DFT results

formula & symmetry & system & functional & result \\
\hline
orthorhombic Si$_2$GeSn & Fmm2 & (110) face, slab thickness 13.0 Å, H-passivated & optB86b-vdW & electron affinity χ 4.08 eV \\
monoclinic BaCuSbTe$_3$ & P2$_1$/m & - & SevenNet-0 (machine-learned potential) & bulk modulus K 30 GPa \\
Ti3Mo2 & - & (0001) film, about 9 Å thick ({111} on the underlying cubic axes) & r2SCAN meta-GGA & work function 3.70 eV \\
tetragonal Ti$_4$GeSi & P4/mcc & (101) face, 7.7 Å thick layer & r2SCAN+SOC & work function 3.62 eV \\
L12 AuCu3 & Pm-3m & Ag substituting for Cu, 1 in 24 & PET-OMat-S (machine-learned potential) & substitution energy 0.30 eV \\
monoclinic Ca$_5$Pt$_2$ & C2/c & (001) face, 11.2 Å thick layer & vdW-DF3-opt1 & work function 3.09 eV \\
La3Y2 & - & (10-11) film, about 9 Å thick ({733} on the underlying cubic axes), with Lu for the outermost Y & DFT (PBEsol) & mean nearest-neighbour distance 3.418 angstrom; distance between the outermost atomic planes 8.124 angstrom; separation between a replacement atom and the closest atom in the rest of the thin film 3.317 angstrom \\
cubic ZrMn$_4$In & F$\bar{4}$3m & substitutional Ti on the Zr site ($\mathrm{Ti_{Zr}}$), 1-in-4 replacement & DFT (PBEsol) & a-axis lattice constant 6.837 angstrom; mean distance between the dopant and its 16 nearest neighbours 2.829 angstrom; per-atom volume change ΔV/V$_0$ -1.477 % \\